{"compound": "Pu2H2Br3Cl", "space_group": "P3m1", "method": "r2SCAN+rVV10 shifted to the HSE06 gap", "n(E ⊥ c) at 589 nm": 2.09, "n_c(589 nm)": 1.98}
{"compound": "Cs3Sn2S2O8Cl3", "space_group": "C2/m", "method": "r2SCAN shifted to the HSE06 gap", "index of refraction at 21° to the a-axis for a wavelength of 589 nm": 1.73, "refractive index (589 nm, 28° from c)": 1.77, "b-axis refractive index at 589 nm": 1.78}
{"compound": "C2H4N12", "space_group": "P21/c", "method": "r2SCAN+rVV10 shifted to the HSE06 gap", "index of refraction at 13° to the a-axis for a wavelength of 589 nm": 1.75, "refractive index (589 nm, 19° from c)": 1.99, "b-axis refractive index at 589 nm": 2.19}
{"compound": "C14H14N12O6Zn", "space_group": "P-1", "method": "r2SCAN+rVV10 shifted to the HSE06 gap", "RI at 589 nm (vibration direction 48° from b)": 1.54, "RI at 589 nm (vibration direction 43° from b)": 1.80, "index of refraction at 39° to the a-axis for a wavelength of 589 nm": 2.02}
{"compound": "CdHg2Te2S", "space_group": "Cmc2_1", "method": "r2SCAN+rVV10 shifted to the HSE06 gap", "refractive index n along [100] at λ = 589 nm": 3.15, "b-axis refractive index at 589 nm": 3.14, "n_c(589 nm)": 3.15}
{"compound": "Tb4PmN5", "space_group": "I4/m", "method": "r2SCAN shifted to the HSE06 gap", "n(E ⊥ c) at 589 nm": 2.84, "n_c(589 nm)": 2.83}
{"compound": "MnBi2TlO6", "space_group": "P1", "method": "r2SCAN+U shifted to the HSE06 gap", "RI at 589 nm (vibration direction 55° from b)": 2.57, "refractive index n for 589 nm light polarised almost normal to the a–b plane": 2.58, "index of refraction at 28° to the a-axis for a wavelength of 589 nm": 2.62}
{"compound": "K4Mo5O15(SeO3)2·2H2O", "space_group": "C2", "method": "r2SCAN shifted to the HSE06 gap", "index of refraction at 42° to the a-axis for a wavelength of 589 nm": 1.93, "b-axis refractive index at 589 nm": 1.96, "refractive index (589 nm, 24° from c)": 2.00}